Computed values

Compound & Space group & Theory & Result & experiment \\
\hline
IrTe2 (iridium ditelluride) & No. 2 & r2SCAN meta-GGA & theoretical density 9.84 g/cm^3; crystal binding energy relative to isolated atoms 4.20 eV per atom; D(EF) 0.279 per eV per atom & IrTe2 (P-3m1): density = 10.3 g/cm³ (X-ray density) \\
PrNiAs2 & No. 67 & r2SCAN meta-GGA & theoretical density 7.23 g/cm^3; decomposition energy (negative if stable) 52 meV atom⁻¹; D(EF) 0.51 per eV per atom & - \\